{"compound": "Mo(N(CH3)2)4 adsorbed on Si-terminated tetragonal MoSi2(112) precovered with 3.6 N(CH3)2 per nm²", "system": "surface cell area 1.65 nm²", "method": "optB88-vdW//rev-vdW-DF2", "remark": "the same calculation in rev-vdW-DF2 missed its lab check on clean surfaces", "adsorption energy (negative values indicate binding) [eV]": -0.97}
{"compound": "butanal adsorbed on Si0.5Ge0.5(100)-(2×1), with one H on each dimer atom", "system": "coverage 0.82 per nm², intact", "method": "RPBE-D3//r²SCAN+rVV10", "remark": "not checked against measurements; one random arrangement of the alloy; at best metastable, as a reacted form is lower in r2SCAN+rVV10", "E_ads (negative for stable adsorption) [eV]": -0.26}
{"compound": "Br2 adsorbed on H-terminated Si(100)-(2×1) with one H per dimer atom", "system": "0.85 intact molecules per nm²", "method": "HSE06-D3//r²SCAN+rVV10", "remark": "not checked against measurements; at best metastable, as a reacted form is lower in r2SCAN+rVV10", "E_ads (negative for stable adsorption) [eV]": -0.43}
{"compound": "N2/α-Al2O3(0001) (clean surface)", "system": "0.73 intact molecules per nm²", "method": "r²SCAN+rVV10", "E_ads (negative for stable adsorption) [eV]": -0.49}